Within SevenNet-l3i5 (machine-learned potential), CdAlAsTe [R3m] (on the lattice of CdAlSbTe) is found to have a Voigt–Reuss–Hill shear modulus of 16.69 GPa, an aggregate Young's modulus Y (VRH) of 40.34 GPa, a single-crystal elastic constant C11 of 46.56 GPa, a single-crystal elastic constant C12 of 12.74 GPa, a single-crystal elastic constant C13 of 8.37 GPa and a single-crystal elastic constant C33 of 55.81 GPa.
Co9ZnGa2 [P4/mmm] (at 12 GPa) was studied in DFT-PBEsol, where its volume change equals -4.978 %.
Cr₂NiGe [P4/mmm] was studied in DFT (r2SCAN), where its density of states N(E) averaged over approximately E_F ± 0.2 eV equals 0.670 states/eV per atom and its average electron speed at the Fermi level equals 3.636 10⁵ m/s.
Within DFT-PBEsol, BaP₃ [P2₁/c] is found to have a ΔH_f of -0.71 eV atom⁻¹.
Zr₂TiCN₂ [P3m1] (+2.4% shear strain between [0001] and [1-100]) was studied in hybrid DFT (HSE06), where its density of states N(E) averaged over approximately E_F ± 0.2 eV equals 0.242 states/eV per atom.
La₄InSnGe₄ [P4/m] was studied in SCAN (remark: doubtful: it includes the strain energy of another functional's geometry), where its ΔH_f equals -0.89 eV atom⁻¹.
Within OFR2, NbAg2 [P6/mmm] (on the lattice of NbCu2) is found to have a density of states N(E) averaged over approximately E_F ± 0.2 eV of 0.248 states/eV per atom and an average electron speed at the Fermi level of 7.209 10⁵ m/s.
Ni9ZnP2 [P4/mmm] was studied in DFT (r2SCAN), where its ΔH_f equals -0.23 eV atom⁻¹.
Within DFT (r2SCAN), ScZrP₂ [R3̄m] is found to have an a-axis lattice constant of 3.741 angstrom, a unit-cell edge length c of 18.42 angstrom, a theoretical density of 4.420 g/cm³ and a mean nearest-neighbour (NN) spacing of 2.649 angstrom.
FePd₃Ni₁₂ [P4/mmm] was studied in v2-sregTM, where its magnetization M equals 0.76 μ_B/atom.
Within PBEsol+SOC, Fe₂Co [P3̄m1] (-2.4% biaxial strain in the (0001) plane) is found to have a density of states N(E) averaged over approximately E_F ± 0.2 eV of 0.814 states/eV per atom, a highest spin magnetic moment among all atomic sites of 2.450 μ_B and a maximum absolute local orbital moment of 0.079 μ_B.
ordered Sc₄Pt₂CuZn₀.₅Cd₀.₅ [P2/m] (-0.8% biaxial strain in the (001) plane) was studied in DFT-PBEsol, where its volume equals 17.4 Å³/atom.
HfRh₅ [Cmmm] (-1% biaxial strain in the (001) plane) was studied in DFT (r2SCAN), where its density of states N(E) averaged over approximately E_F ± 0.2 eV equals 1.070 states/eV per atom, its strain energy equals 3.433 meV atom⁻¹ and its average in-plane stress (tensile positive) equals -3.891 GPa.
CdBe₄S₃Te₂ [Imm2] was studied in PET-OMAD-S (machine-learned potential), where its volume equals 19.0 Å³/atom.
Within hybrid DFT (HSE06), Cd₆S₂SeTe₃ [P3m1] (-2.4% biaxial strain in the (10-10) plane, other dimensions held) is found to have a mean nearest-neighbour (NN) spacing of 2.624 angstrom, a shortest center-to-vertex distance in the Te coordination polyhedron of 2.745 angstrom and a longest Te–neighbour distance in the first coordination sphere of 2.788 angstrom.
Na₂AgTlF₆ [R3] was studied in DFT-PBEsol, where its ΔH_f equals -2.00 eV atom⁻¹.